Ag4Au2Sn3 (C2/m) by DFT (r2SCAN) → average Bader volume per Ag atom 19.1 Å3, average Bader volume per Au atom 23.9 Å3, average Bader volume per Sn atom 21.3 Å3
ScZrSeS (R3m, #160) by DFT (r2SCAN) → average Bader volume per Sc atom 10.9 Å3, average Bader volume per Zr atom 16.0 Å3, average Bader volume per Se atom 26.2 Å3, average Bader volume per S atom 22.8 Å3
CrO3 (Ama2) by r²SCAN+rVV10 → average Bader volume per Cr atom 7.2 Å3, average Bader volume per O atom 15.9 Å3
Mg3TiPd2 (Fd-3m, #227) by DFT (r2SCAN) → average Bader volume per Mg atom 8.0 Å3, average Bader volume per Ti atom 11.2 Å3, average Bader volume per Pd atom 36.2 Å3
BiMgMnO6 (P-1, #2) by DFT (r2SCAN) → average Bader volume per Bi atom 12.9 Å3, average Bader volume per Mg atom 4.9 Å3, average Bader volume per Mn atom 6.5 Å3, average Bader volume per O atom 12.8 Å3
CaLaNi2As2 (P-3m1) by DFT (r2SCAN) → average Bader volume per Ca atom 13.6 Å3, average Bader volume per La atom 21.3 Å3, average Bader volume per Ni atom 16.9 Å3, average Bader volume per As atom 25.4 Å3
Ca2Mo3O8 (P63mc, #186) by r²SCAN+U → average Bader volume per Ca atom 12.6 Å3, average Bader volume per Mo atom 11.6 Å3, average Bader volume per O atom 14.9 Å3
KZrSe2F (P21/m, #11) by r²SCAN+rVV10 → average Bader volume per K atom 20.6 Å3, average Bader volume per Zr atom 12.8 Å3, average Bader volume per Se atom 37.1 Å3, average Bader volume per F atom 16.3 Å3
Ba2SnS4 (Ama2, #40) by r²SCAN+rVV10 → average Bader volume per Ba atom 27.5 Å3, average Bader volume per Sn atom 18.0 Å3, average Bader volume per S atom 33.8 Å3
Er2CuGe4O12 (P-1, #2) by r²SCAN+U → average Bader volume per Er atom 12.8 Å3, average Bader volume per Cu atom 10.5 Å3, average Bader volume per Ge atom 7.8 Å3, average Bader volume per O atom 15.0 Å3
UTe2I2 (C2/m, #12) by r²SCAN+rVV10 → average Bader volume per U atom 21.6 Å3, average Bader volume per Te atom 40.9 Å3, average Bader volume per I atom 44.2 Å3
Rh4IrAl5 (P4/mmm, #123) by DFT (r2SCAN) → average Bader volume per Rh atom 21.3 Å3, average Bader volume per Ir atom 23.2 Å3, average Bader volume per Al atom 4.8 Å3